First-principles data

[GGA-PBEsol] w-BN: lowest zone-center optical phonon frequency (negative if imaginary) = 469.5 cm^-1